Simulation summary

## rhombohedral Ni3S2(01-12)/cubic AlAs(110)
r2SCAN+rVV10 results
remark: this method failed a lab check: work of separation
work of separation: 1.45 J/m²

## tetragonal MgSiAs2(100)/tetragonal CuInSe2(103)
r2SCAN+rVV10 results
work of separation: 0.984 J/m²
shortest distance across the interface: 2.30 Å
dipole-induced potential shift at the interface: 0.0294 eV

## WSeS on GeSe
HSE06 with r2SCAN's spin-orbit shift results
calculated Eg(GeSe): 1.82 eV
calculated Eg(WSeS): 1.90 eV

## cubic Si(100)/tetragonal SnO(001)
r2SCAN+rVV10 with HSE06 band edges results
ΔEv (Si relative to SnO): -0.300 eV
ΔEc (Si relative to SnO): 0.573 eV

## monoclinic Bi2Se3O10(11-1)/cubic AlSb(110)
r2SCAN+rVV10 results
work of separation: 0.668 J/m²
shortest distance across the interface: 1.80 Å
dipole-induced potential shift at the interface: 0.414 eV

## PbGa2O4 [Ama2]
HSE06 with spin-orbit coupling where it matters, over all directions results
electron effective mass m*: 0.98 m₀

## Al0.5Zn0.5O0.76N0.33/GaN heterojunction
dielectric-dependent PBE0 results
remark: a learned potential made the glass
calculated band gap of the dielectric: 3.90 eV

## rhombohedral MgTiO3(01-12)/tetragonal SrCu2O2(100)
r2SCAN+rVV10 results
work of separation: 1.81 J/m²
shortest distance across the interface: 1.87 Å
dipole-induced potential shift at the interface: 0.964 eV

## cubic AlAs(110)/monoclinic Al2O3(100), fit 2
r2SCAN+rVV10 with HSE06 band edges results
ΔEv (AlAs relative to Al2O3): 3.37 eV
ΔEc (AlAs relative to Al2O3): -1.29 eV

## Y2Sn [Pnma]
r2SCAN results
remark: the crystal is unstable
energy released on reaction with solid magnesium: 0.87 eV per Mg atom

## bilayer with In2Se3-tet on top of Bi2Te3
HSE06 with r2SCAN's spin-orbit shift results
calculated Eg(In2Se3-tet): 1.50 eV

## Hf3In/ZrO2
r2SCAN results
remark: a learned potential made the glass; this method failed a lab check: effective work function on HfO₂
effective work function: 3.64 eV